First-principles data

| crystal | method | result |
|---|---|---|
| orthorhombic PtO2(110) deposited on half-Heusler ThNiSn(100) | r²SCAN+rVV10 with HSE06 band edges | valence-band offset (PtO2 minus ThNiSn) -1.01 eV; conduction-band offset (PtO2 minus ThNiSn) 0.866 eV |
| orthorhombic YF3(101) deposited on cubic Ge(111) | r²SCAN+rVV10 with HSE06 band edges | valence-band offset (YF3 minus Ge) -6.66 eV; conduction-band offset (YF3 minus Ge) 2.98 eV |
| P42/mcm AgTaF6(110) on Fd-3m Si(110) | r²SCAN+rVV10 with HSE06 band edges | valence-band offset (AgTaF6 minus Si) -2.61 eV; conduction-band offset (AgTaF6 minus Si) 1.47 eV |
| Fm-3m PbTe(110) on F-43m NbFeSb(110) | r²SCAN+rVV10 with HSE06 band edges | valence-band offset (PbTe minus NbFeSb) -0.0886 eV; conduction-band offset (PbTe minus NbFeSb) -0.959 eV |
| P63/mmc AgCoO2(0001) on P312 SrGeTeO6(0001) | r²SCAN+rVV10 with HSE06 band edges | valence-band offset (AgCoO2 minus SrGeTeO6) 3.08 eV; conduction-band offset (AgCoO2 minus SrGeTeO6) 0.632 eV |
| P-3m1 Ag2BaS2(0001) on R-3m Sb2Te3(0001) | r²SCAN+rVV10 with HSE06 band edges | valence-band offset (Ag2BaS2 minus Sb2Te3) -0.324 eV; conduction-band offset (Ag2BaS2 minus Sb2Te3) 1.45 eV |
| P31c Si3N4(10-10) on R3m BaTiO3(11-20) | r²SCAN+rVV10 with HSE06 band edges | valence-band offset (Si3N4 minus BaTiO3) 1.99 eV; conduction-band offset (Si3N4 minus BaTiO3) 4.47 eV |
| orthorhombic SrSnO3(010) deposited on tetragonal AlInP2(001) [zincblende (100)], fit 3 | r²SCAN+rVV10 with HSE06 band edges | valence-band offset (SrSnO3 minus AlInP2) -1.92 eV; conduction-band offset (SrSnO3 minus AlInP2) -0.533 eV |